We ran r2SCAN molecular dynamics on the recoil ejection of H from the surface of H-terminated Si(110) with an additional 3.2 H per nm² (topmost H, bonded to 1 surface Si atom, initial velocity along the outward normal, 1.25 nm² supercell, T = 0 K) (remark: not checked against measurements) and found that its outward kinetic energy left to the H once it has escaped (estimated after a recoil of 4.327 eV) is 0.14 eV and its outward kinetic energy left to the H once it has escaped (estimated after a recoil of 5.645 eV) is 1.58 eV.